DFT results

interstitial N near the interface of SiO2 on Si3N4, 1.2 Å into the amorphous SiO2 from interface 1, bonded to 1 N at charge +3, bonded to 3 Si at charge -3
functional: HISS
remark: one site in one model; one charge is only metastable; its rebonding leaves an atom further out short of a bond; not converged with the cell's size; the same calculation in HSE06 missed its lab check
transition level above valence band of amorphous Si3N4 (+3/+2): -0.65 eV